When CdTa2Cl6 [C2/m] (at the lattice parameters of V2CdCl6) is calculated with HSE06+D3(BJ), the mean density of states in a window of roughly ±0.2 eV centred on EF is 0.204 states/eV per atom.
When SnAg2SrSi [I4mm] (at the lattice parameters of SrMg2SnSi) is calculated with SCAN+rVV10 (remark: doubtful), the mean density of states in a window of roughly ±0.2 eV centred on EF is 0.363 states/eV per atom.
When In3AgLa2 [P3m1] is calculated with DFT (r2SCAN), the V/N is 27.9 Å3/atom.
We ran hybrid DFT (HSE06) on Rh6IrSc [Fm-3m] and found that its mean density of states in a window of roughly ±0.2 eV centred on EF is 0.693 states/eV per atom.
When CaHOF [R3m] (+0.8% (0001) biaxial strain) is calculated with r2SCAN+D4, the theoretical direct gap Eg,dir is 5.523 eV.
We ran DFT-PBEsol on RbPCl3F [P1] and found that its V/N is 29.7 Å3/atom.
When Al2InPAs2 [P3m1] (+2% [0001] uniaxial strain, lateral dimensions fixed) is calculated with TASK, the theoretical energy band gap is 1.82 eV.
We ran DFT (r2SCAN) on CuAg2W [Pmmm] and found that its mass density is 12.45 g/cm^3, its mean nearest-neighbor separation is 2.648 Å, its lattice constant a is 2.648 Å, its lattice parameter b is 4.186 Å, its unit-cell parameter c is 5.574 Å and its Ag-site bond length averaged over the 12 nearest neighbours is 2.800 Å.
We ran DFT-PBEsol on PdLa3Ba [Pm-3m] and found that its min. optical phonon freq. at Γ (imag. as negative) is -44.13 cm^-1.
When MgBaN4 [C2] is calculated with DFT-PBEsol, the V/N is 15.0 Å3/atom.
We ran PET-OMat-S (machine-learned potential) on Ti2CSb [R-3m] and found that its VRH shear modulus G is 49.74 GPa, its VRH-averaged elastic modulus E is 131.7 GPa, its C11 is 203.3 GPa, its C12 is 102.6 GPa, its C13 is 70.17 GPa and its C33 is 226.6 GPa.
We ran DFT-PBEsol on GaHf2In3Pd6 [Cmmm] and found that its mean density of states in a window of roughly ±0.4 eV centred on EF is 0.374 states/eV per atom, its VRH shear modulus G is 39.17 GPa, its VRH-averaged elastic modulus E is 107.8 GPa, its maximum phonon frequency at Γ (simulation cell) is 178.2 cm^-1, its formation energy referenced to the P4/mmm phases of Pd2InHf and Pd2InGa is -14.92 meV atom⁻¹ and its νH is 0.376.